DFT results

| crystal | symmetry | method | density [g/cm³] | energy above competing phases [meV/atom] | cohesive energy [eV/atom] | states at Fermi level [per eV per atom] |
|---|---|---|---|---|---|---|
| Hf3Ni2Os3B2 | P2/m | r²SCAN | 15.35 | 21 | 7.16 | 0.25 |